When gaseous O3 (10 Pa in 100 Pa of N2) is calculated with unimolecular rate theory on r²SCAN-D4//PBE0-D3(BJ) (remark: the same calculation in ωB97M-V missed its lab check on main-group rates), the log10 of the upper limit to the total single-step unimolecular decomposition rate in s⁻¹ at 100 °C is -4.0, the log10 of the upper limit to the total single-step unimolecular decomposition rate in s⁻¹ at 200 °C is -1.4, the log10 of the upper limit to the total single-step unimolecular decomposition rate in s⁻¹ at 300 °C is 0.2, the log10 of the upper limit to the total single-step unimolecular decomposition rate in s⁻¹ at 400 °C is 1.4 and the lower bound on the temperature at which the total one-step unimolecular decomposition rate reaches 0.01 s⁻¹ is 175 °C. We ran HSE06 on r²SCAN geometries on an O atom (bonded to 1 Ga and 3 Zn; to 4 Zn without the defect; 2.61 Å from the defect) at interstitial H (charge -1; as H on metal; nearest metals Zn at 1.7 Å, Zn at 1.9 Å, Zn at 2.3 Å, Zn at 2.8 Å and Zn at 3.0 Å) in amorphous gallium zinc oxide with an atomic Ga:Zn ratio of 1:1 (remark: such values missed their lab check; a learned potential made the glass; usually not the lowest form at this charge; includes a lasting rearrangement of the glass) and found that its ¹⁷O quadrupolar coupling constant C_Q is 1.72 MHz. When CH₂N_ads → CH₂_ads + N_ads on aluminum-terminated theta-phase CuAl₂(001) is calculated with r²SCAN+rVV10//rev-vdW-DF2 (remark: the same calculation in rev-vdW-DF2 missed its lab check), the activation energy from the adsorbed reactant is 1.22 eV. When Cr replacing B in zinc-blende boron monophosphide (charge-neutral, N↑ − N↓ = 3) is calculated with r²SCAN + T-matrix and Boltzmann transport (remark: this method missed its lab check; leaves out scattering by the defect's spin or reorientation; rough, as its electronic state depends on the k-points), the critical defect density nc for a 10% loss of lattice thermal conductivity (LTC) at 300 K is 9.2e+17 per cm³ and the critical defect density nc for a 50% loss of lattice thermal conductivity (LTC) at 300 K is 1.5e+19 per cm³. We ran r²SCAN+rVV10 on zb-Al₀.₇₅Sc₀.₂₅N:Si with Si on 6.25% of cation sites and compensating cation vacancies on 2.08% (zero stress, one Al₃₂Sc₁₂Si₃N₄₈ special quasirandom structure (SQS)) (remark: not checked against measurements) and found that its unit-cell edge length a is 4.481 Å. When gaseous SeF3 (name: selenium trifluoride) is calculated with PBE0-D3(BJ)//ωB97X-D3(BJ) (remark: this method's mean absolute error is over its lab check's limit), the electron affinity (adiabatic) is 3.05 eV. When a surface Zn atom (bonded to 3 O, and to Cl of the adsorbate; 1.7 Å below the adsorbate-free surface's top heavy atom) beside reacted SiH2Cl2 (split into ClH2Si (on O and Zn) and Cl (on Ga)) on bare amorphous InGaZnO4 (coverage 0.86 per nm²) is calculated with r²SCAN on r²SCAN+rVV10 geometries (remark: one small patch, and a learned potential made the glass; other products may be lower), the Bader effective charge of zinc in the ground state is 1.29 e and the q_Bader(Zn) with the core hole (hole charge included) is 1.87 e. We ran HSE06-D3(BJ)//r²SCAN+rVV10 on the reaction Ru(C6H6)(chd) → Ru(C6H6)* + chd (Ru(C6H6)(chd) = (benzene)(1,3-cyclohexadiene)ruthenium) on a-HfO₂ with a surface OH coverage of 6.7 per nm² (1.19 nm² of surface per supercell) (remark: not checked against measurements; one patch of a glass that a learned potential made) and found that its ΔEr for forming the adsorbed products from the non-interacting reactants is 0.72 eV, its reaction energy between isolated reactants and isolated products is 1.65 eV and its desorption energy E_des of the gas-phase product is 0.93 eV. We ran r²SCAN-D4//ωB97X-D3(BJ) on the gas-phase EI fragmentation RuH₂(PF₃)₄ + e⁻ → [RuH(PF₃)₄]⁺ + H + 2e⁻ (remark: not checked against measurements) and found that its thermodynamic threshold (T = 0 K) is 10.41 eV. We ran r²SCAN on a complex of C replacing O and C replacing O in bixbyite diindium trioxide (charge +2, C2 symmetry, atom: one of the defect's two C, with 1 C and 2 In as neighbours) and found that its highest local vibrational mode (LVM) frequency with only this atom allowed to move is 1337 cm⁻¹, its second-highest vibrational wavenumber from the single-atom partial Hessian (all other atoms frozen) is 451 cm⁻¹ and its lowest principal Einstein frequency of the atom with the rest of the lattice held fixed is 217 cm⁻¹. We ran r²SCAN on HSE06 geometries on interstitial Y in diamond cubic Si [Fd-3m] (charge +1, spin 1, about C3v symmetry, nucleus: Si with 4 Si at 2.33 to 2.50 Å and 1 Y at 2.87 Å, 2.87 Å from the atom with the most spin, mean of 3 alike) (remark: the ground state is unsure; the isotropic part lacks core polarization) and found that its ²⁹Si isotropic hyperfine coupling constant is -5.51 MHz and its anisotropic ²⁹Si hyperfine constant b (A∥ = a + 2b) is -5.12 MHz. We ran LAK on r²SCAN geometries on an In atom (bonded to 5 O; 3.91 Å from the defect) at interstitial H (charge -1; as H on metal; nearest metals Zn at 1.7 Å, Zn at 1.7 Å, In at 2.7 Å, In at 3.0 Å and Zn at 3.0 Å) in amorphous indium zinc oxide with an atomic In:Zn ratio of 1:5 (remark: such values missed their lab check, which had only other elements; a learned potential made the glass; usually not the lowest form at this charge) and found that its ¹¹⁵In quadrupolar coupling constant C_Q is 100 MHz. When (Ba + F)-doped rutile TiO₂ (8-f.u. cell, 1 Ti replaced with Ba, 2 O replaced with F) (lowest-energy ordering found, stress-free Imm2 structure, ideal rutile setting with a ≤ b) is calculated with GGA-PBEsol (remark: the same calculation in PBEsol on the r2SCAN+rVV10 structure missed its lab check; the rutile cell is partly reconstructed), the a-axis high-frequency permittivity ε∞ is 5.33, the ε∞ along b is 5.33 and the ε^∞_cc is 5.57. We ran rev-vdW-DF2 on the surface reaction CHCCHO_ads → HCO_ads + CHC_ads over Co(0001) and found that its C···C distance in the TS, breaking bond is 1.96 Å, its magnitude of the TS imaginary frequency with the slab atoms held fixed is 332 cm⁻¹, its net Bader charge of the adsorbate at the transition state is -1.11 e and its ZPE difference between transition state and initial state is -0.06 eV. We ran r²SCAN on the Hf vacancy in orthorhombic hafnium monosilicide [Pnma, no. 62] and found that its ΔV_rel, 192-site supercell is -2.4 Å^3 and its separation between the vacancy center and the closest silicon atom is 2.59 Å. When the reaction C4H10O3P* + H* → BuPO3H2 at a full inhibitor layer of butylphosphonic acid (bound by BuPO3H2 + OH* → PC4H10O3* + H2O; 3.4 per nm²) on a-SiO₂ with a surface OH coverage of 4.1 per nm² (1.45 nm² of surface per supercell) is calculated with optB88-vdW//r²SCAN+rVV10 (remark: r2SCAN+rVV10 missed its lab check on layers' densities and losses; one patch of a glass that a learned potential made; other bonds change too; the slab has a lower form), the ΔE_rxn to the adsorbed products is 0.82 eV, the reaction energy including product desorption is 3.73 eV and the desorption energy E_des of the gas-phase product is 2.91 eV.